Computed values

- one Ta atom on free-standing monolayer h-BN with a single B vacancy whose 3 rim atoms are replaced by O, at the top of the penetration barrier: r2SCAN+rVV10 shortest Ta-N distance 2.46 Å, deformation energy of the sheet 5.39 eV
- hexagonal TaN (tantalum mononitride) (space group P-6m2), WC structure, sheared on the (11-22) plane in the [-1-123] direction, all other stresses zero: DFT (r2SCAN) shortest Ta-N distance (among the unstrained crystal's neighbours, at the highest stress) 2.14 Å, longest Ta-N distance (among the unstrained crystal's neighbours, at the highest stress) 2.42 Å
- gaseous Ta(NMe2)5, name: pentakis(dimethylamido)tantalum (PDMAT): ωB97X-D3(BJ) shortest Ta-N distance (center to ligand) 1.989 Å, longest Ta-N distance (center to ligand) 2.040 Å, smallest N-Ta-N angle 86 degrees, largest N-Ta-N angle 161 degrees